Calculated properties

Task: estimate the r2SCAN+D3(BJ) result for N$_{2}$Te$_{3}$O [Cc].
Answer: average distance from the Te site to the atoms in its nearest-neighbour shell 2.007 Å

Task: estimate the HSE06+BSE result for CaZrSiGeO$_{7}$ [P1].
Answer: E$_{b}$ (lowest direct exciton) 1.027 eV, energy of the first bright exciton 5.476 eV and index of refraction n at a wavelength of 589 nm accounting for electron-hole attraction 1.913

Task: estimate the PBEsol result for MnFe3Sn4 [R3].
Answer: formation enthalpy 0.13 eV per atom

Q: What does PBEsol give for Zr3Ni4Ge4 [Immm] (+1.2% biaxial strain in the (001) plane)?
A: The V/N is 15.0 Å3/atom.

Q: What does HSE06 give for BiAs$_{3}$Se$_{6}$ [P2$_{1}$/m]?
A: The calculated minimum direct band gap is 1.280 eV.

Q: What does LDA give for W$_{2}$RuPt [P4/mmm] (at the lattice parameters of W$_{2}$RuNi) (remark: doubtful)?
A: The mean density of states in a window of roughly ±0.2 eV centred on E$_{F}$ is 0.426 states/eV per atom.

Task: estimate the PBEsol result for Cd$_{7}$Se$_{5}$Te$_{2}$ [R3m].
Answer: V/N 29.9 Å3/atom

Q: What does PBEsol+DMFT give for TiSeTe [P2$_{1}$/m] (at the lattice parameters of HfSeTe)?
A: The calculated electronic band gap is 0.00 eV.

Task: estimate the PBEsol result for Li$_{5}$PS$_{4}$Cl$_{2}$ [Amm2].
Answer: V/N 18.1 Å3/atom

Q: What does r2SCAN+SOC give for V$_{2}$Cr$_{3}$Ru [R$\bar{3}$m] (at the lattice parameters of Ta$_{2}$Cr$_{3}$Ru)?
A: The mean density of states in a window of roughly ±0.2 eV centred on E$_{F}$ is 1.223 states/eV per atom, the maximum site-projected spin moment is 1.326 Bohr magnetons and the maximum on-site orbital magnetic moment (absolute value) is 0.038 Bohr magnetons.

Q: What does HSE06 give for Mg$_{2}$CoCuO$_{6}$ [R3] (at the lattice parameters of Mg$_{2}$IrCuO$_{6}$) (remark: doubtful)?
A: The maximum site-projected spin moment is 1.034 Bohr magnetons.

Task: estimate the CHGNet 0.3.0 (machine-learned potential) result for LaAlF$_{6}$ [Fm$\bar{3}$m] (-2% [110] uniaxial strain).
Answer: strain energy E$_{s}$ 0.342 meV/atom and uniaxial normal stress (compression negative) -0.342 GPa

Task: estimate the B3PW91 result for SrCu$_{3}$Ge$_{4}$O$_{12}$ [Im$\bar{3}$] (at the lattice parameters of SrCu$_{3}$Sn$_{4}$O$_{12}$).
Answer: total magnetic moment per atom 0.15 Bohr magnetons per atom

Q: What does r2SCAN give for Ca$_{2}$ZnO$_{2}$I$_{2}$ [C2/m]?
A: The V/N is 23.3 Å3/atom.

Task: estimate the r2SCAN result for Ge$_{5}$SnS$_{5}$Se [P3m1] (at 3 gigapascals).
Answer: calculated minimum direct band gap 0.338 eV

Q: What does PET-OMAD-S (machine-learned potential) give for Lu2InGa2N5 [I4mm]?
A: The V/N is 11.6 Å3/atom.

Task: estimate the GFN1-xTB (tight binding) result for InGa$_{4}$AlN$_{6}$ [P3] (-1% [0001] uniaxial strain).
Answer: strain energy E$_{s}$ 0.657 meV/atom and uniaxial normal stress (compression negative) -1.650 GPa

Task: estimate the LDA result for Cs$_{2}$InCl$_{5}$ [P4/mmm] (remark: doubtful).
Answer: harmonic mean of the directional hole effective masses 1.805 m0

Q: What does WC give for Al$_{2}$MoO$_{6}$ [P$\bar{3}$1m]?
A: The formation enthalpy is -2.57 eV per atom.

Task: estimate the HSE06 result for trigonal Cs2UI6 [No. 164].
Answer: calculated electronic band gap 2.55 eV

Q: What does HSE06 give for TiNb6C2N5 [Imm2]?
A: The formation enthalpy is -1.05 eV per atom.

Task: estimate the HSE06 result for CsMg$_{2}$Sn$_{2}$As$_{3}$ [Pmmm].
Answer: mean density of states in a window of roughly ±0.2 eV centred on E$_{F}$ 0.112 states/eV per atom

Q: What does LDA give for ordered Si$_{0.5}$Ge$_{0.5}$O$_{2}$ [Cmmm]?
A: The calculated electronic band gap is 3.22 eV.

Task: estimate the SevenNet-l3i5 (machine-learned potential) result for Mg$_{3}$Nb$_{2}$S$_{8}$ [C2/m] (remark: without LO-TO splitting).
Answer: highest-frequency Γ mode without LO–TO splitting 424 cm⁻¹